## La6Zn2O10(O2) (space group Cm), (010) face
r²SCAN results
surface energy: 1.32 J/m²